Computed values

Sn2CuPd3Sb6 (R-3)
functional: BEEF-vdW
E_f: -0.16 eV per atom

ordered MgS0.25Se0.5Te0.25 (I-42m)
functional: SCAN+rVV10
E_f: -1.36 eV per atom

Rh2W (I4/mmm)
functional: TM
E_f: -0.14 eV per atom

SnZnAg2S3Te (Cm)
functional: MACE-MPA-0 (machine-learned potential)
E_f: -0.33 eV per atom

CuCaSb2 (P4/nmm)
functional: DFT-LDA
remark: doubtful: it includes the strain energy of another functional's geometry
E_f: -0.49 eV per atom

ZrAu4S4 (I-42m)
functional: GGA-PBEsol
E_f: -0.32 eV per atom

MgSr3Ba4Ge4 (Pm)
functional: WC
remark: doubtful: it includes the strain energy of another functional's geometry
E_f: -0.54 eV per atom

Zn3Hf2Si (Fmmm)
functional: SCAN+rVV10
remark: doubtful: it includes the strain energy of another functional's geometry
E_f: -0.41 eV per atom